Simulation summary

Q: What does r2SCAN give for Sr4TiRuO8 [Cmmm, No. 65]?
A: The rms displacement at 298 K (Sr, a) is 0.087 Å, the rms displacement at 298 K (Sr, b) is 0.068 Å, the rms displacement at 298 K (Sr, c) is 0.087 Å, the rms displacement at 298 K (Ti, a) is 0.058 Å, the rms displacement at 298 K (Ti, b) is 0.074 Å and the rms displacement at 298 K (Ti, c) is 0.058 Å.

Task: estimate the r2SCAN result for Sr3CdPtO6 [R-3c, No. 167].
Answer: rms displacement at 298 K (Sr, c) 0.079 Å, rms displacement at 298 K (Sr, perpendicular to c) 0.076 Å, rms displacement at 298 K (Cd, c) 0.063 Å, rms displacement at 298 K (Cd, perpendicular to c) 0.087 Å, rms displacement at 298 K (Pt, c) 0.053 Å and rms displacement at 298 K (Pt, perpendicular to c) 0.056 Å

Q: What does r²SCAN+U give for orthorhombic perovskite ScVO3?
A: The rms displacement at 298 K (Sc, a) is 0.063 Å, the rms displacement at 298 K (Sc, b) is 0.080 Å, the rms displacement at 298 K (Sc, c) is 0.070 Å, the rms displacement at 298 K (V, a) is 0.056 Å, the rms displacement at 298 K (V, b) is 0.060 Å and the rms displacement at 298 K (V, c) is 0.058 Å.

Q: What does r²SCAN+rVV10 give for Rb3K3SrI8 [R-3m, No. 166]?
A: The rms displacement at 298 K (I, c) is 0.187 Å and the rms displacement at 298 K (I, perpendicular to c) is 0.190 Å.

Task: estimate the r2SCAN result for AlSiCN [P3m1, No. 156].
Answer: rms displacement at 298 K (N, c) 0.055 Å and rms displacement at 298 K (N, perpendicular to c) 0.057 Å

Task: estimate the r2SCAN result for TiS [P-6m2, No. 187].
Answer: rms displacement at 298 K (Ti, c) 0.054 Å, rms displacement at 298 K (Ti, perpendicular to c) 0.059 Å, rms displacement at 298 K (S, c) 0.060 Å and rms displacement at 298 K (S, perpendicular to c) 0.061 Å

Q: What does r2SCAN give for CaFe2O4-type BaGd2O4?
A: The rms displacement at 298 K (O, a) is 0.090 Å, the rms displacement at 298 K (O, b) is 0.081 Å and the rms displacement at 298 K (O, c) is 0.088 Å.

Task: estimate the r2SCAN result for K2PbO3 [Pnma].
Answer: rms displacement at 298 K (K, a) 0.136 Å, rms displacement at 298 K (K, b) 0.125 Å, rms displacement at 298 K (K, c) 0.137 Å, rms displacement at 298 K (Pb, a) 0.077 Å, rms displacement at 298 K (Pb, b) 0.099 Å and rms displacement at 298 K (Pb, c) 0.105 Å

Task: estimate the r²SCAN+U result for ZnMnO2 [I-42d, No. 122].
Answer: rms displacement at 298 K (Zn, c) 0.091 Å, rms displacement at 298 K (Zn, perpendicular to c) 0.092 Å, rms displacement at 298 K (Mn, c) 0.099 Å, rms displacement at 298 K (Mn, perpendicular to c) 0.093 Å, rms displacement at 298 K (O, c) 0.092 Å and rms displacement at 298 K (O, perpendicular to c) 0.091 Å

Q: What does r²SCAN+rVV10 give for CsGd2Ag3Te5 [Cmcm]?
A: The rms displacement at 298 K (Gd, a) is 0.106 Å, the rms displacement at 298 K (Gd, b) is 0.117 Å, the rms displacement at 298 K (Gd, c) is 0.104 Å, the rms displacement at 298 K (Te, a) is 0.112 Å, the rms displacement at 298 K (Te, b) is 0.112 Å and the rms displacement at 298 K (Te, c) is 0.109 Å.

Task: estimate the r2SCAN result for Rb2WO4 [C2/m, No. 12].
Answer: rms displacement at 298 K (Rb, a) 0.146 Å, rms displacement at 298 K (Rb, b) 0.162 Å, rms displacement at 298 K (Rb, c) 0.139 Å, rms displacement at 298 K (W, a) 0.120 Å, rms displacement at 298 K (W, b) 0.129 Å and rms displacement at 298 K (W, c) 0.118 Å

Q: What does r2SCAN give for K2(OH)Br [P2_1/m, No. 11]?
A: The rms displacement at 298 K (K, a) is 0.171 Å, the rms displacement at 298 K (K, b) is 0.148 Å, the rms displacement at 298 K (K, c) is 0.149 Å, the rms displacement at 298 K (O, a) is 0.160 Å, the rms displacement at 298 K (O, b) is 0.142 Å and the rms displacement at 298 K (O, c) is 0.162 Å.

Task: estimate the r²SCAN+U result for YCoF5 [C2/c, No. 15].
Answer: rms displacement at 298 K (Y, a) 0.073 Å, rms displacement at 298 K (Y, b) 0.080 Å, rms displacement at 298 K (Y, c) 0.079 Å, rms displacement at 298 K (Co, a) 0.077 Å, rms displacement at 298 K (Co, b) 0.082 Å and rms displacement at 298 K (Co, c) 0.083 Å

Task: estimate the r²SCAN+U+rVV10 result for K2WBr6 [I4/m, No. 87].
Answer: rms displacement at 298 K (K, c) 0.197 Å, rms displacement at 298 K (K, perpendicular to c) 0.204 Å, rms displacement at 298 K (W, c) 0.127 Å, rms displacement at 298 K (W, perpendicular to c) 0.131 Å, rms displacement at 298 K (Br, c) 0.172 Å and rms displacement at 298 K (Br, perpendicular to c) 0.162 Å

Task: estimate the r2SCAN result for Ca2PdNbO6 [P2_1/m, No. 11].
Answer: rms displacement at 298 K (Ca, a) 0.085 Å, rms displacement at 298 K (Ca, b) 0.089 Å, rms displacement at 298 K (Ca, c) 0.081 Å, rms displacement at 298 K (Pd, a) 0.061 Å, rms displacement at 298 K (Pd, b) 0.059 Å and rms displacement at 298 K (Pd, c) 0.061 Å

Q: What does r2SCAN give for SrMg3(P2O7)2 [P21/c]?
A: The rms displacement at 298 K (P, a) is 0.065 Å, the rms displacement at 298 K (P, b) is 0.068 Å, the rms displacement at 298 K (P, c) is 0.061 Å, the rms displacement at 298 K (O, a) is 0.085 Å, the rms displacement at 298 K (O, b) is 0.086 Å and the rms displacement at 298 K (O, c) is 0.084 Å.